Calculated properties

MoNbSe3Te [#156] by r2SCAN+rVV10 -> formation energy from the elements -0.71 eV/atom
W2MoO9 [Cmmm] by RPBE (remark: doubtful: it includes the strain energy of another functional's geometry) -> formation energy from the elements -1.91 eV/atom
InGaAl2Se6 [P-3m1] by PBE (remark: doubtful: it includes the strain energy of another functional's geometry) -> formation energy from the elements -0.53 eV/atom
Fe5GeY3 [#74] by PBE -> formation energy from the elements -0.03 eV/atom
zinc-blende SZn [#216] by PBE -> formation energy from the elements -0.82 eV/atom [experimental value: formation enthalpy -203 kJ/mol (zinc blende, 298 K)]
AgInSe2 [#156] by PBEsol -> formation energy from the elements -0.30 eV/atom [experimental value: AgInSe2 (I-42d): formation enthalpy -241.8 kJ/mol]
HgS2Sb [#166] by PBE -> formation energy from the elements -0.06 eV/atom
ordered Hf0.25Zr0.25Ti0.5S2 [#25] by MACE-MPA-0 (machine-learned potential) -> formation energy from the elements -1.27 eV/atom
N7TaV6 [#148] by MACE-MPA-0 (machine-learned potential) -> formation energy from the elements -1.03 eV/atom
O6PbSrZr2 [#38] by RPBE (remark: doubtful: it includes the strain energy of another functional's geometry) -> formation energy from the elements -2.71 eV/atom
COZr2 [#123] by LDA (remark: doubtful: it includes the strain energy of another functional's geometry) -> formation energy from the elements -1.97 eV/atom
Al6GaP7 [#160] by PBEsol -> formation energy from the elements -0.55 eV/atom